Crystal & Symmetry & System & Functional & Remark & Result \\
\hline
TiCuIn & P63mc & on the lattice of HfCuIn & r2SCAN+SOC & - & density of states N(E) averaged over approximately E$_{F}$ ± 0.2 eV 0.395 states/eV per atom \\
TiCo5 & Cmmm & on the lattice of TiIr5 & PBEsol & doubtful & density of states N(E) averaged over approximately E$_{F}$ ± 0.2 eV 1.068 states/eV per atom; DOS spin polarization near E$_{F}$ -61.03 %; highest spin magnetic moment among all atomic sites 1.705 μ_B \\
In$_{2}$B$_{3}$Sb$_{5}$ & R3m & - & r²SCAN & doubtful & density of states N(E) averaged over approximately E$_{F}$ ± 0.2 eV 0.374 states/eV per atom \\
MoSi & P213 & - & HSE06 & - & density of states N(E) averaged over approximately E$_{F}$ ± 0.2 eV 0.495 states/eV per atom \\
VIn$_{2}$F$_{4}$ & I4/mmm & - & PBEsol & - & density of states N(E) averaged over approximately E$_{F}$ ± 0.2 eV 0.614 states/eV per atom; DOS spin polarization near E$_{F}$ 57.99 %; c$_{11}$ 124.2 GPa; c$_{12}$ 19.27 GPa; c$_{13}$ 38.90 GPa; c$_{33}$ 45.78 GPa \\
Sc$_{2}$HfO & Cmmm & - & r²SCAN & - & density of states N(E) averaged over approximately E$_{F}$ ± 0.2 eV 0.728 states/eV per atom; average v$_{F}$ 3.371 10⁵ m/s; intraband plasma frequency ω$_{p}$ (isotropic average) 3.822 eV; direction-averaged ρλ 13.36 10⁻¹⁶ Ω m² \\
CuAl & Pnma & cell parameters taken from AuAl & PBEsol & - & density of states N(E) averaged over approximately E$_{F}$ ± 0.2 eV 0.323 states/eV per atom \\
YVOSe$_{2}$ & C2/m & at 10 GPa & r2SCAN+D3(BJ) & - & density of states N(E) averaged over approximately E$_{F}$ ± 0.2 eV 0.111 states/eV per atom; DOS spin polarization near E$_{F}$ 82.08 %; highest spin magnetic moment among all atomic sites 1.857 μ_B \\
A15 Ta$_{3}$Au & - & +0.5% uniaxial strain parallel to [001] & SCAN+rVV10 & - & density of states N(E) averaged over approximately E$_{F}$ ± 0.2 eV 1.364 states/eV per atom; energy difference ΔE with respect to the unstrained lattice 0.426 meV atom⁻¹; uniaxial stress (tension positive) 1.866 GPa \\
HfNbN$_{2}$ & Pmma & - & MS-B86bl & - & density of states N(E) averaged over approximately E$_{F}$ ± 0.2 eV 0.416 states/eV per atom \\
B19 TiPd & - & sheared by +1.12% between the [001] and [100] axes & HSE06 & - & density of states N(E) averaged over approximately E$_{F}$ ± 0.2 eV 0.780 states/eV per atom; average v$_{F}$ 3.862 10⁵ m/s; energy difference ΔE with respect to the unstrained lattice 0.190 meV atom⁻¹; shear component of the stress tensor 0.377 GPa \\
Ru$_{5}$Ni & P-6m2 & - & WC & - & density of states N(E) averaged over approximately E$_{F}$ ± 0.2 eV 0.970 states/eV per atom \\